When a Zn atom (bonded to 4 O; 2.54 Å from the defect) at interstitial H (charge -1; as a hydroxyl; nearest metals Zn at 2.5 Å, Ga at 2.5 Å, Zn at 2.5 Å, In at 2.6 Å and In at 2.8 Å) in amorphous In-Ga-Zn oxide (In:Ga:Zn = 3:1:1) is calculated with HSE06 on r2SCAN geometries (remark: such values missed their lab check; a learned potential made the glass; it may ionize in a larger cell; metals trap two of the electrons, and in HSE06 such forms are almost never as stable as charge +1; includes a lasting rearrangement of the glass), the C_Q(⁶⁷Zn) is -24.1 MHz.
When a Zn atom (bonded to 5 O at 1.98 to 2.32 Å) in a-In–Ga–Zn–O with cation ratio In:Ga:Zn = 4:2:3 (non-defective cell, melt-quench realization 4) is calculated with r2SCAN meta-GGA (remark: such values missed their lab check; a learned potential made the glass), the C_Q(⁶⁷Zn) is -11.0 MHz and the EFG asymmetry parameter η is 0.68.
When a Zn atom (bonded to 4 O at 1.94 to 2.01 Å) in a-InGaZnO4 (cooling rate 3 K/ps) (non-defective cell, melt-quench realization 4) is calculated with r2SCAN with semicore states (remark: such values missed their lab check; a learned potential made the glass), the C_Q(⁶⁷Zn) is 18.0 MHz.
When a Zn atom (with a share of the trapped electrons; neighbours O at 1.96, 2.01 and 2.10 Å; nearest metal In at 2.75 Å; 1.94 Å from the defect) at an O vacancy holding one H (charge -1; as H on metal; the missing O was bonded to 2 In and 2 Zn; nearest metals In at 1.7 Å, Zn at 1.9 Å, Zn at 2.0 Å, Zn at 2.6 Å and Zn at 3.3 Å) in a-In–Ga–Zn–O with cation ratio In:Ga:Zn = 1:1:2 is calculated with r2SCAN meta-GGA (remark: such values missed their lab check; a learned potential made the glass; it may ionize in a larger cell; metals trap two of the electrons, and in HSE06 such forms are almost never as stable as charge +1; includes a lasting rearrangement of the glass), the C_Q(⁶⁷Zn) is 13.1 MHz and the EFG asymmetry parameter η is 0.80.